Computed values

a calculation of effective masses (r²SCAN on HSE06+D3's structure, without spin-orbit coupling) run on orthorhombic HfPI (Pmmn) finished: average hole effective mass = 0.22 m₀, electron DOS mass = 1.35 m₀, effective electron mass m_n* in the direction of lowest mass = 0.39 m₀, effective electron mass m_n* in the direction of largest mass = 2.33 m₀, energy separation to the next conduction band at the CBM = 0.07 eV, hole density-of-states effective mass = 0.24 m₀
PBEsol, for the best-conducting or the mean polarisation run on Li6Cd5 (Ibam), wavelength: 633, thickness: 10 finished: lowest plasmon energy for the most conductive or the average polarisation = 7.97 eV